Computed values

With LDA, we obtain for S-substituted polar orthorhombic HfO2 (Pca2_1) with S on 3.12% of the anion sites (stress-free, Hf32O62S2 cell, uniform polarization reversal with the polar and spacer layers swapping roles) (remark: not checked against measurements) an end-point energy difference of the switching path (final minus initial) at fixed dopant arrangement of 41.3 meV per formula unit and a c-axis spontaneous polarization, half the polarization change on switching of 58.1 μC/cm2.
With PBEsol ΔSCF on r²SCAN geometries, we obtain for a scandium dopant on a hafnium site adjacent to a magnesium dopant on a hafnium site (Sc_Hf–Mg_Hf) in HfZrO4 in No. 7 (polar orthorhombic phase, Hf and Zr in alternate (001) planes, charge -1, atom: Sc with 7 O at 2.10 to 2.37 Å, part of the defect) (remark: such values missed their lab check, which had only other elements) a ΔE_B(Sc 2p) relative to Sc_Hf (q = -1) of 0.02 eV.
Calculations on an O atom (in C2H7O2Si; bonded to H and Si; donating an H bond to O) of the adsorbed product of the step O-SiMe(OMe)2* + H2O → O-SiMe(OH)(OMe)* + MeOH (earlier: SiMe(OMe)3 binds at O-H and loses OMe as MeOH) on amorphous SiO2 bearing 4.1 OH groups per square nanometer (coverage 0.69 per nm²) with r²SCAN ΔSCF on r²SCAN+rVV10 geometries (remark: its lab check passed, but had no case like this; one small patch, and a learned potential made the glass; the surface is metastable, as it has a lower form; the product may have lower forms) yield a binding energy E_b of the oxygen 1s level with respect to the vacuum level of the surface without adsorbates (calibrated to one measured line) of 537.93 eV, an O 1s binding energy shift relative to the substrate peak of -0.27 eV, an initial-state O 1s chemical shift referenced to the substrate signal of -0.76 eV and a screening component of the substrate-referenced oxygen 1s binding-energy shift of 0.49 eV.
With r²SCAN+rVV10, we obtain for AbC BaC-stacked ZrSSe on PtSe2, with ZrSSe ordered Se-Zr-S from the bottom (sites lettered from the bottom, anions in capitals, strained to a common lattice) (remark: not checked against measurements) a VBM energy at 0.21 of the way from Γ to K, with the vacuum level above the slab set to zero of -5.868 eV, a layer-resolved VBM weight (layer 1, numbered bottom to top) of 81 %, a layer-resolved VBM weight (layer 2, numbered bottom to top) of 19 %, a conduction band edge at M with respect to the vacuum level above the slab of -5.187 eV, a CBM weight on layer 1 from the bottom of 1 % and a CBM weight on layer 2 from the bottom of 99 %.
With r²SCAN ΔSCF on r²SCAN+rVV10 geometries, we obtain for a C atom (bonded to 3 H and N; one of 6 alike) of intact adsorbed ZrCp(NMe2)3 on bare (111)-oriented rhodium surface (coverage 1.01 per nm²) (remark: not checked against measurements) a C 1s binding energy plus the adsorbate-free surface's work function, minus the 1s binding energy of C bonded to 3 H and N in gas-phase ZrCp(NMe2)3 of -0.23 eV.
Calculations on SiI2N(CH3)2 surface species on a Mo5Si3(110) slab with silicon termination with optB88-vdW//rev-vdW-DF2 (remark: the same calculation in rev-vdW-DF2 missed its lab check; some starts fell apart, so it may be short-lived) yield a formation energy with gas-phase CH4, NH3, SiH4, HI and H2 molecules as reference of -1.76 eV.
With HSE06 (relaxed in HSE06), we obtain for F_O in low-density a-InGaZnO4 (5.24 g/cm³) (at an O site originally bonded to Zn at 1.99 Å, Zn at 2.00 Å, In at 2.05 Å, In at 2.16 Å) (remark: a learned potential made the glass; not checked against measurements; one site in one model; includes a lasting rearrangement of the glass) a Fermi level, counted upwards from the conduction band minimum, at which the ion takes two electrons and parts into a neutral O vacancy and a distant ion (charge +1) of 0.57 eV.
With PBEsol, we obtain for the band of the Si-Cl stretch of Cl bonded to Si (4 modes per cell) on Si0.5Ge0.5(100)-(2×1) with the single dangling bond of every dimer atom passivated by Cl (1.2 nm² cell) (remark: one random arrangement of the alloy) a harmonic freq. (intensity-weighted avg.) of 557 cm^-1.
With B2GP-PLYP-D3(BJ)//ωB97X-D3(BJ), we obtain for gaseous Ti(tBu)(OMe)3 (name: (tert-butyl)trimethoxotitanium) (remark: not checked against measurements) a vertical ionization energy of 7.75 eV, an adiabatic ionisation energy of 6.95 eV, an EA (adiabatic) of 0.09 eV and a VDE (anion) of 0.87 eV.
With harmonic transition-state theory on rev-vdW-DF2, we obtain for the decomposition of HCOOH* to CHOH* + O* on the (10-15) surface of ruthenium precovered with ethylbenzene at 1.8 molecules per square nanometer (1.69 nm² cell, PhEt: ethylbenzene) (remark: this method missed its lab check on clean surfaces' barriers; an adsorbed state may be short-lived) a base-10 logarithm of the forward reaction rate constant in s⁻¹ at 200 °C of 4.7, a base-10 logarithm of the forward reaction rate constant in s⁻¹ at 300 °C of 6.1 and a base-10 logarithm of the forward reaction rate constant in s⁻¹ at 400 °C of 7.0.
With PBEsol ΔSCF on r²SCAN+rVV10 geometries, we obtain for a surface Ti atom (bonded to 7 Si, and to O and C of the adsorbate; level with the adsorbate-free surface's top heavy atom) beside reacted Mo(CO)6 (split into C6MoO5 (on Si and Ti) and O (on Si and Ti)) on clean C54-TiSi2(001) slab (coverage 0.64 per nm²) (remark: its lab check passed, but had no case like this; the thin slab distorts; the surface is metastable, as it has a lower form; other products may be lower) a Ti 2p3/2 binding energy shift relative to the substrate peak of 0.64 eV.
Calculations on the removal of one surface atom as Ti(g) on initially bare TiN(100), after adsorbing 8.4 S per nm² (0.71 nm² cell) with rev-vdW-DF2//r²SCAN+rVV10 (remark: not checked against measurements; a rebuilt layer, which a real surface needn't reach; an upper bound; the slab may be too thin) yield a lowest-energy removal cost among the sites examined, any ligands taken off the surface of 9.15 eV.